Calculated properties

* In-site-doped InSb (F-43m) with 2.3×10²⁰ Be atoms per cm³ (1.56% of that sublattice), neutral dopant superlattice, r2SCAN+rVV10 cell parameters of the undoped host: r²SCAN (remark: the same calculation in HSE06 missed its lab check) change from spin-orbit coupling in the optical effective mass (undoped host with as many holes in rigid bands) 20 %
* BAs (F-43m) with Se on 1.56% of the As sites (5.7×10²⁰ cm⁻³), periodic array of neutral dopants, at the undoped r2SCAN lattice: r²SCAN (remark: the same calculation in HSE06 missed its lab check) change from spin-orbit coupling in the optical effective mass (undoped host with as many electrons in rigid bands) 0.0 %